Calculated properties

The reaction AlH* + F* + H2(g) → AlH2* + HF(g) at a top Al atom (originally bonded to 6 F) on six-coordinate site of α-AlF₃(011̄2) (1.92 nm² supercell) was studied in r2SCAN+rVV10 (remark: not checked against measurements), where its ΔE_uptake of the ligand equals 2.36 eV.

Hᵢ–Y_Zr in zirconium silicate [I4₁/amd] (-1 charge state, S = 1/2, symmetry close to C1) was studied in HSE (remark: this charge is never the stable one), where its summed spin population Σρ(H) equals 0.02 electrons, its summed spin population Σρ(O) equals 0.21 electrons, its summed spin population Σρ(Si) equals 0.02 electrons, its summed spin population Σρ(Y) equals 0.00 electrons and its summed spin population Σρ(Zr) equals 0.75 electrons.

the first intermediate in the aqueous cleavage of the W-O bond of WO2(OH)-OWO2OH (a cluster model of WO3) by acetic acid (3 further explicit waters, etchant at 1 mol/L, a path on which the metal first binds the new group; at this point: with the bond whole and a new group other than water on the metal) was studied in ωB97M-V/SMD//B3LYP-D4, where its Wiberg bond order between the central W and the leaving O equals 0.80.

Fe on Si's site at the perfect 60° dislocation in Si [Fd-3m] (Burgers vector 1/2⟨110⟩, line along ⟨110⟩, glide plane (111), core structure: glide set, with a 5/7 ring and its core atoms paired along the line, one defect per 15.4 Å of line) was studied in HSE06 on r2SCAN geometries (remark: the same calculation in r2SCAN missed its lab check), where its defect–dislocation binding energy at midgap E_F, q = 0 at the core and q = -1 in the bulk, positive for attraction equals 1.44 eV and its segregation energy to the dislocation for charge state 0, sign chosen so that positive means attraction equals 1.61 eV.

Within PBEsol on HSE06 geometries, a Si dangling bond (backed by three O) with added Cl (charge 0; 5.7 Å into the amorphous SiO2 from the interface; nearest its centre are Cl at 1.0 Å, Si at 1.0 Å and O at 2.1 Å) in a stack of nitrided SiO₂/Si(001) (remark: atoms' shifts narrowly missed their lab check; one small model of the interface) is found to have an initial-state Si 2p binding energy shift due to the defect, for a single atom 1.0 Å from the defect centre of 0.83 eV, a defect-induced O 1s XPS binding energy shift in the initial-state approximation for the one atom of the lower-valued of 2 types located 2.1 Å from the center of the defect of 0.23 eV, an initial-state contribution to the defect-induced O 1s binding-energy shift ΔE_B, averaged over 2 atoms 2.1 Å from the defect center (algebraically higher of 2 distinct shifts at that distance) of 0.30 eV, an initial-state Si 2p binding energy shift due to the defect, for a single atom 3.0 Å from the defect centre of 0.10 eV, an initial-state O 1s binding energy shift due to the defect, for a single atom 3.2 Å from the defect centre of 0.05 eV and an average initial-state Si 2p BE shift due to the defect for 2 atoms 3.3 Å from its center of 0.16 eV.

outward migration of nitrogen at the Si-terminated (112) face of tetragonal WSi₂ (N overlayer of areal density 4.8 nm⁻² (4 atoms per cell), most weakly held atom rising from its optimal site 2.15 to 4.3 Å beneath the surface to its optimal site no more than 2.15 Å beneath it, remainder left adsorbed) was studied in RPBE on rescaled rev-vdW-DF2 geometries (remark: not checked against measurements), where its ZPE-uncorrected overall barrier equals 0.62 eV.

Au on In's site in zinc-blende InAs [F-43m] (neutral, 2 unpaired electrons, 1e20 defects/cm³) was studied in HSE06 (partly with r2SCAN force constants) + T-matrix and Boltzmann transport (remark: the same calculation in r2SCAN missed its lab check; leaves out scattering by the defect's spin or reorientation; from a small supercell, whose images affect the defect strongly), where its lattice thermal conductivity reduction at 300 K equals 67 % and its additional thermal resistivity at 300 K equals 74 m K/kW.

A surface O atom (bonded to 2 Ti, and to Ta of the adsorbate; level with the adsorbate-free surface's top heavy atom; one of 2 alike) beside the adsorbed product of the step Ta(NMe2)5 → Ta(NMe2)4* + NMe2* on bare anatase TiO2(101) (coverage 0.86 per nm²) was studied in HSE06 ΔSCF on r2SCAN+rVV10 geometries (remark: its lab check passed, but had no case like this; the product may have lower forms), where its E_B(O 1s) (adsorbate-free surface E_vac = 0, calibrated to one experimental line) equals 535.86 eV and its ΔBE(O 1s) vs. the substrate peak equals 0.22 eV.

Cl atom loss from gaseous GeCl₃(NSi₂H₆) to form GeCl₂(NSi₂H₆) was studied in CCSD(T)//ωB97X-D3(BJ) (remark: not checked against measurements), where its bond dissociation energy (BDE) at 0 K equals 3.94 eV.

Within r2SCAN on HSE06 geometries, Hf_Al–Ge_Al in aluminum nitride (charge +1, spin 1/2, about C1 symmetry, nucleus: Ge with 4 N at 1.91 to 1.94 Å, part of the defect and with the most spin) (remark: this charge is never the stable one) is found to have a C_Q(⁷³Ge) of 19.9 MHz and a Voronoi spin population of the atom of 0.226 electrons.

Within r2SCAN+rVV10, the etch step (*NH)2(*O)Si(OH) + H2O(g) + H2O(g) → (*NH)2Si(OH)2 + *OH + H2O(g) (H2O breaking the Si-O back bond, with a second H2O as the proton's relay) on amorphous Si₂N₂O surface bearing 1.7 NH₂ groups, 3.4 OH groups and 3.4 NH groups per square nanometer (central Si with r(Si–O) = 1.62, 1.66 Å and r(Si–N) = 1.70, 1.73 Å before reaction, scissile bond 1.66 Å, A_cell = 1.18 nm²) (remark: not checked against measurements; its edge-sharing tetrahedra may be unusually reactive; one patch of a glass that a learned potential made; one site of one small amorphous model; the surface is metastable, as it has a lower form) is found to have a relative energy of the separated products (separated reactants = 0) of -0.48 eV, a reaction energy before product desorption (relative to isolated reactants) of -1.11 eV and a desorption energy E_des of the volatile product of 0.63 eV.

Within ωB97X-D3(BJ), the ZrClF₃···TiCl₃F product complex formed by gas-phase ligand exchange between ZrF₄ and TiCl₄ (S = 0) is found to have a distance between the Ti and F atoms that become bonded in the reaction of 1.89 angstrom and a Ti-F MBO (bond formed on reaction) of 0.56.

Within LAK on r2SCAN geometries, an In atom (bonded to 4 O; to 5 O without the defect; 3.68 Å from the defect) at interstitial H (charge +1; as a hydroxyl; nearest metals Ga at 2.4 Å, Zn at 2.6 Å, In at 2.7 Å, Ga at 3.2 Å and Zn at 3.3 Å) in amorphous InGaZnO4 of low density (4.75 g/cm³) (remark: such values missed their lab check, which had only other elements; a learned potential made the glass; includes a lasting rearrangement of the glass) is found to have a QCC C_Q for In-115 of 560 MHz.

OH adsorbed on InP(100)-(2×2), ending in P dimers with one H each (coverage 0.72 per nm², intact) was studied in HSE06-D3//r2SCAN+rVV10 (remark: not checked against measurements; a bond of the surface opens), where its adsorption energy (negative if bound) equals -2.18 eV.

Ge on Si's site near the interface of amorphous SiO2 on amorphous InGaZnO4 (0.9 Å into the amorphous SiO2 from interface 2, at a site bonded to 4 O) was studied in HSE (remark: one site in one model; shallow levels aren't counted), where its equilibrium charge state over the entire bandgap of amorphous InGaZnO₄ equals 0.00 e.

An O atom (bonded to 2 Ga and 1 Zn; 3.19 Å from the defect) at an O vacancy (charge +2; the missing O was bonded to 2 Ga and 1 Zn; nearest metals Ga at 1.9 Å, Zn at 2.3 Å, Ga at 2.6 Å, Zn at 3.2 Å and Zn at 3.2 Å) in amorphous multicomponent oxide with In, Ga and Zn cations in a mole ratio of 1:2:1 was studied in HSE06 on r2SCAN geometries (remark: such values missed their lab check; a learned potential made the glass), where its NQCC C_Q for ¹⁷O equals 5.87 MHz.

Within HISS + transition-state theory with r2SCAN prefactors, F on O's site in amorphous In-Ga-Zn oxide (In:Ga:Zn = 3:2:1) (mean over sites) (remark: a learned potential made the glass; not checked against measurements; a lower hop is often missed; one hop doesn't show how mobile it is) is found to have a log10 of the lowest-barrier hop rate per second, charge +1, F moving to another site, at 100 °C of -8.1, a log10 of the lowest-barrier hop rate per second, charge +1, F moving to another site, at 250 °C of -2.0 and a log10 of the lowest-barrier hop rate per second, charge +1, F moving to another site, at 400 °C of 1.3.

The reaction H2O → OH* + H* (dissociative adsorption) on bare monoclinic WO3(001) (1.08 nm² cell) was studied in transition-state theory on r2SCAN+rVV10 (remark: this method missed its lab check on barriers), where its log10 of the reaction rate per free site in s⁻¹ from the gas at 1 Torr and 300 °C equals 1.8, its log10 of the reaction rate per free site in s⁻¹ from the gas at 1 Torr and 400 °C equals 1.8, its log10 of the rate constant in s⁻¹ from the adsorbed state at 100 °C equals -2.4, its log10 of the rate constant in s⁻¹ from the adsorbed state at 200 °C equals 0.7, its log10 of the rate constant in s⁻¹ from the adsorbed state at 300 °C equals 2.8 and its log10 of the rate constant in s⁻¹ from the adsorbed state at 400 °C equals 4.2.

An N atom (in CH5GaN; bonded to 2 H and Ga; accepting 2 H bonds from N) of the adsorbed product of the step N-GaMe2* + NH3 → N-GaMe(NH2)* + CH4 (earlier: GaMe3 binds at N-H and loses Me as CH4) on GaN (101̄0) face with all top gallium sites singly occupied by NH₂ and all top nitrogen sites singly occupied by hydrogen (coverage 1.01 × 10¹⁴ cm⁻²) was studied in r2SCAN ΔSCF on r2SCAN+rVV10 geometries (remark: not checked against measurements; the product may have lower forms), where its E_B(N 1s) − E_B(N 1s of N bonded to 3 H in gas-phase NH₃) equals -3.49 eV, its initial-state term of ΔE_B(N 1s) relative to N attached to 3 H in NH₃ gas equals -0.64 eV and its N 1s BE shift due to final-state effects, referenced to N with 3 bonded H neighbors in NH₃ vapor equals -2.85 eV.

Within a mean-field microkinetic model on r2SCAN+rVV10//rev-vdW-DF2 (worse than guessing on published processes), thermal ALD of MoSi2 on Mo/Si-terminated tetragonal MoSi2(110) from Mo((CH3)3CN)2(N(CH3)2)2, then SiH3CH3 (doses: 10 Pa for 2 s then 100 Pa for 10 s, with 5 s purges) (remark: this model missed its lab check; growth from the precursor alone may be false; the model has no sink for the precursor's carbon, so any that stays limits growth; no growth of MoSi2, with solid Si3N4 favoured; that may be false, as this functional puts deposition too far uphill) is found to have a net growth per cycle (GPC) of Mo at 100 °C of 0.00 atoms/nm², a net growth per cycle (GPC) of Si at 100 °C of 0.00 atoms/nm², a net growth per cycle (GPC) of Mo at 400 °C of 0.00 atoms/nm² and a net growth per cycle (GPC) of Si at 400 °C of 0.00 atoms/nm².

Within transition-state theory on HSE06-D3(BJ)//r2SCAN+rVV10 with a CCSD(T) cluster correction, the reaction O-SiHMe2* + NH3 → O-SiMe2(NH2)* + H2 (co-reactant's ligand exchange; following O-H* + SiH2Me2 → O-SiHMe2* + H2; the grafted Si is bonded to one O of the surface) on hydroxylated α-cristobalite SiO₂(101) (single silanols, 4.9 OH/nm²) (cell area 1.63 nm²) (remark: r2SCAN+rVV10 missed its lab check on barriers) is found to have a log10 of the rate constant (s⁻¹) for reaction from the adsorbed state at 300 °C of -2.8 and a log10 of the rate constant (s⁻¹) for reaction from the adsorbed state at 400 °C of -0.9.

polar orthorhombic (Pca21) ZrO₂ ((101) film, biaxial strain ε = -2%, uniform switching, tetragonal pathway) was studied in DFT-LDA (remark: not checked against measurements), where its ferroelectric switching barrier equals 41.4 meV per formula unit and its ½ΔP on switching, c-axis component equals 61.1 μC/cm2.

Within r2SCAN+rVV10, the band of the Ge-H stretch of GeH bonded to three Ge (4 modes per cell) at the reacting site before the step S-H* + HfCl4 → S-HfCl3* + HCl on Ge(100)-(2×1), with one SH and one H on each dimer, and every SH on the same side of the row (1.3 nm² cell) is found to have an intensity-weighted mean harmonic frequency of 2072 cm^-1, an anharmonic wavenumber ν̃_anh (Morse approximation) of 1991 cm^-1 and an ω_harm (D in place of H) of 1475 cm^-1.

Within r²SCAN, platinum dialuminide [Fm3̄m] (fluorite structure, P = −2 GPa, (001)[110] shear, remaining stress components relaxed, shear stress and strain measured from the hydrostatically stretched reference) (remark: past the first instability in r2SCAN) is found to have a volume strain ε_V under 35% applied shear strain of -2.2 %, a volume strain ε_V under 38.5% applied shear strain of -2.2 %, a volume strain ε_V under 42% applied shear strain of -1.5 %, a volume strain ε_V under 43.8% applied shear strain of -1.0 % and a volume strain ε_V under 45.5% applied shear strain of -0.3 %.

the reaction ScCp2Cl* → ScCpCl* + (Cp)* on Al/Sc-terminated Al3Sc(111) precovered with 3.4 CH3CH(CH2)CH3 per nm² (supercell area of 2.03 nm²) was studied in rev-vdW-DF2 (remark: DFT didn't follow the whole path), where its TS Sc···C distance (bond cleavage) equals 3.31 angstrom, its TS imaginary mode frequency with a frozen slab (absolute value) equals 51 cm^-1, its net Bader charge on the adsorbate in the activated complex equals -0.49 e and its zero-point energy correction to the forward activation energy equals -0.01 eV.

Within HSE06 on r2SCAN geometries, an In atom (neighbours O at 2.12, 2.12, 2.15 and 2.29 Å; H at 2.05 Å; nearest metal Zn at 3.21 Å; 2.05 Å from the defect) at an O vacancy with one H 2.2 Å away (charge 0; as H on metal; the missing O was bonded to 2 In and 1 Ga; the metals nearest to the vacant site are Ga at 1.7 Å, In at 2.0 Å, In at 2.4 Å, Ga at 3.4 Å and Zn at 3.5 Å) in amorphous multicomponent oxide with In, Ga and Zn cations in a mole ratio of 3:1:2 (remark: a learned potential made the glass; this form is never the stable one in HSE06) is found to have a s-projected atomic spin population (PAW sphere) of 0.010 electrons, a p-electron spin moment of the atom within its PAW sphere of 0.015 electrons and a net spin of d character in the atom's projector augmented-wave sphere of 0.007 electrons.

Within RPBE//rev-vdW-DF2, (CH₃)₃CNH₂* → CH₃C(CH₂)(CH₃)NH₂* + H* on Ir(111) already carrying 7.8 × 10¹⁴ NH/cm² (supercell area of 1.03 nm²) (remark: the layer has a lower arrangement that the search missed; the barrier may be too high, as the path starts above the reactants' lowest state; the layer rearranges into a higher form than its reference, and a lower one may exist; it binds differently on the clean surface) is found to have a ΔE_a,app (covered − clean), with gas-phase reference states of 1.90 eV.

Be on Ti's site in TiAl3 [I4/mmm] was studied in r²SCAN, where its QTAIM atomic charge q(Be) equals 0.43 e, its Be magnetic moment equals 0 μ_B, its relaxation volume equals -3.2 Å^3 and its shortest Be-Al interatomic distance equals 2.65 angstrom.

Within DD-RSH-CAM, Hf_In in ordered In₀.₅Al₀.₅P [P4̄m2] is found to have a Hf–P nearest-neighbour bond length for charge +1 of 2.50 angstrom, a Hf off-site displacement, q = +1 of 0.02 angstrom, a Hf–P nearest-neighbour bond length for charge 0 of 2.54 angstrom and a Hf off-site displacement, q = 0 of 0.03 angstrom.

Within G0W0@ωB97X-D3(BJ)//ωB97X-D3(BJ), gaseous SnMe2(NH2) (name: amidodimethyltin) (remark: not checked against measurements) is found to have an E_B of occupied level 7 (numbered from the HOMO, degenerate levels grouped) of 11.7 eV, an E_B of occupied level 8 (numbered from the HOMO, degenerate levels grouped) of 14.0 eV, an E_B of occupied level 9 (numbered from the HOMO, degenerate levels grouped) of 14.2 eV, an E_B of occupied level 10 (numbered from the HOMO, degenerate levels grouped) of 15.0 eV, an E_B of occupied level 11 (numbered from the HOMO, degenerate levels grouped) of 15.4 eV and an E_B of occupied level 12 (numbered from the HOMO, degenerate levels grouped) of 15.8 eV.

Within rev-vdW-DF2, the dissociation step *Hf(NH₃)I₄ → *HfI₄ + *NH₃ on the (100) facet of HfN terminated by both Hf and N (remark: this method missed its lab check; only an estimate, as no saddle converged) is found to have a transition-state energy relative to the adsorbed reactant of 0.90 eV.

Within HSE, Nb on Hf's site next to interstitial O in monoclinic HfO2 [P21/c] (charge 0, spin 1/2, about C1 symmetry, nucleus: Nb with 7 O at 1.93 to 2.33 Å, part of the defect, 3.66 Å from the atom with the most spin) (remark: this charge is never the stable one) is found to have a Voronoi spin population of the atom of -0.001 electrons and a d contribution to the site's PAW-sphere spin magnetisation of -0.001 electrons.